amorphous InZnO_x (In/Zn = 1/2), In atom (with a share of the trapped electrons; neighbours O at 2.11, 2.17, 2.20 and 2.20 Å; nearest metal Zn at 3.02 Å; 2.08 Å from the defect) at an O vacancy (charge 0; the missing O was bonded to 2 In and 2 Zn; nearest metals Zn at 1.7 Å, In at 2.1 Å, In at 2.1 Å, Zn at 2.7 Å and Zn at 3.3 Å) / r²SCAN (remark: not checked against measurements; a learned potential made the glass; it may ionize in a larger cell; with the core hole its sign may differ) / initial-state In 1s binding energy relative to the average for indium in the defect-free film: 0.45 eV / initial-state In 1s core-level binding energy shift relative to the same atom in the defect-free structure: 0.20 eV
amorphous In-Ga-Zn oxide (In:Ga:Zn = 3:2:1), In atom (neighbours O at 2.01, 2.10, 2.11 and 2.21 Å; H at 1.75 Å; nearest metal In at 3.16 Å; 1.75 Å from the defect) at an O vacancy holding two H (charge 0; as two H on metals; the missing O was bonded to 3 In and 1 Ga; nearest metals In at 2.1 Å, Ga at 2.2 Å, In at 2.4 Å, In at 2.4 Å and Ga at 3.7 Å) / r²SCAN (remark: not checked against measurements; a learned potential made the glass; with the core hole its sign may differ) / initial-state In 1s binding energy relative to the average for indium in the defect-free film: -0.60 eV / initial-state In 1s core-level binding energy shift relative to the same atom in the defect-free structure: 0.08 eV